Simulation summary

* tetragonal Ba2SnTiO6 [P4/mmm]: r²SCAN (remark: doubtful) electron effective mass 0.72 m0
* trigonal ordered W0.5Mo0.5Se1.75Te0.25 [P3m1]: PBE (remark: doubtful) electron effective mass 0.82 m0
* cubic HfNiGe [F-43m]: PBE electron effective mass 0.63 m0
* InScAl2S6 [Cm]: r²SCAN electron effective mass 0.46 m0
* tetragonal ordered LaGa0.5Al0.5O3 [P4/mcc]: PBEsol electron effective mass 0.60 m0
* In4GaBN6 [Cm]: optB88-vdW electron effective mass 0.09 m0
* tetragonal ordered Mg0.5Hg0.5La2Se4 [I-4]: PBE+D3(BJ) electron effective mass 0.20 m0
* monoclinic GeSi2O6 [C2], uniaxially strained by +0.8% along [001]: PBEsol electron effective mass 0.53 m0
* monoclinic lutetium orthotantalate (LuTaO4) [Pc]: PBEsol (remark: doubtful) electron effective mass 1.71 m0
* monoclinic ordered GaP0.5As0.5 [Cm]: rSCAN electron effective mass 0.09 m0
* monoclinic ordered In0.4Ga0.2Al0.4P [Cm], +2.25% (100) biaxial strain: optB88-vdW (remark: doubtful) electron effective mass 0.24 m0
* HfSiO4 [P-421m]: r²SCAN electron effective mass 1.60 m0
* tetragonal K2NaCl3 [I4/mmm], biaxially strained by -3% in the (001) plane, cell otherwise fixed: WC electron effective mass 0.44 m0
* trigonal GaAl2B3N6 [P3m1]: PBEsol electron effective mass 0.59 m0
* Se3Cl2 [P21/c], -1.2% uniaxial strain along [100]: SCAN electron effective mass 0.85 m0
* orthorhombic calcium carbonate (CaCO3) [Pnma], +0.8% (001) biaxial strain: SCAN electron effective mass 1.33 m0